## BeAg2I4 (space group #121), (101) slab, 16.7 Å thick
SCAN+rVV10 results
ionization potential: 6.3 eV

## pyrite-type LiO2, (001) slab, 9.6 Å thick
HISS results
ionization potential: 6.6 eV

## KIrF6 (space group R-3m), (11-20) surface, 15.2 Å film
DFT (r2SCAN) results
ionization potential: 7.4 eV

## Rb2PdH2 (space group #139), (001) slab, 19.0 Å thick
hybrid DFT (HSE06) results
ionization potential: 2.2 eV

## Ca2CdSbBi (space group Cmc21), (100) surface, 9.3 Å film
DFT (LDA) results
ionization potential: 4.2 eV

## Hg3S2Te (space group #9), (010) slab, 6.5 Å thick
hybrid DFT (HSE06) results
ionization potential: 5.8 eV

## PbAl2ZrO6 (space group #164), (11-20) slab, 3.4 Å thick
hybrid DFT (HSE06) results
ionization potential: 5.7 eV

## PbCdSnTe3 (space group #44), (100) slab, 8.8 Å thick
DFT (LDA) results
ionization potential: 4.7 eV

## BaSiF6 (space group #225), (110) slab, 12.1 Å thick
TASK results
ionization potential: 7.9 eV

## CrI3, Ti substitutional on Cr (Ti_Cr) in a sheet, site fraction 1/8
DFT (r2SCAN) results
ionization potential: 5.4 eV

## Cs2Hg3Ge2S8 (space group #2), (110) slab, 8.0 Å thick
TM results
ionization potential: 5.6 eV

## CdZn4Se2Te3 (space group Cm), (010) surface, 4.2 Å film
vdW-DF2 results
ionization potential: 5.8 eV

## LiSnBr3 (space group P21/m), (010) surface, 4.3 Å film
optB88-vdW results
ionization potential: 6.5 eV

## TlCdSbBr6 (space group #149), (11-20) slab, 7.1 Å thick
hybrid DFT (HSE06) results
ionization potential: 7.4 eV

## Ra2Sn (space group #225), (111) slab, 4.9 Å thick
HSEsol results
ionization potential: 2.4 eV

## RbK4F5 (space group C2/m), (010) surface, 7.6 Å film
r²SCAN+D4 results
ionization potential: 5.9 eV